First-principles data

[r²SCAN+rVV10] C16H28N2NiO8 (P-1, triclinic): calculated VBM–CBM gap = 1.89 eV
[DFT (r2SCAN)] Mg14CuAl (P-6m2, hexagonal): modulus of rigidity = 25.3 GPa, Young's modulus E = 63.7 GPa, Poisson coefficient = 0.26, ρ_calc = 2.13 g/cm3, K = 44.3 GPa, elastic anisotropy index Aᵁ = 0.08
[hybrid DFT (HSE06)] FeAlCrO4 (C2/c, monoclinic): maximum magnitude of the atomic-sphere moment μ(Fe) = 3.32 μ_B, maximum magnitude of the atomic-sphere moment μ(Cr) = 2.46 μ_B
[hybrid DFT (HSE06)] In2GeTe4 (I-4, tetragonal): calculated VBM–CBM gap = 1.06 eV
[DFT (r2SCAN)] Ag8ZnAl2 (C2/m, monoclinic): average Bader volume per Ag atom = 18.2 Å³, average Bader volume per Zn atom = 13.9 Å³, average Bader volume per Al atom = 11.2 Å³
[DFT (r2SCAN)] ordered Hf0.5Ti0.5Ta7 (Cmmm, orthorhombic): V/N = 18.2 Å³ per atom
[DFT (r2SCAN)] Li6FeN4 (P42/nmc): Néel transition temperature = 16 K, magnetic transition temperature (MFA) = 21 K, Weiss temperature = -21 K, spin-wave bandwidth = 6.0 meV, highest magnon speed = 2.8 km s⁻¹, minimum magnon velocity v_min = 1.7 km s⁻¹
[DFT (r2SCAN)] CuTa2O6 (Pmmm): E_hull = 5 meV atom⁻¹, cohesive energy per atom = 6.66 eV per atom, ρ_calc = 8.15 g/cm3, formation enthalpy with spin-orbit coupling = -2.566 eV per atom, spin-orbit-corrected cohesive energy E_coh = 6.56 eV per atom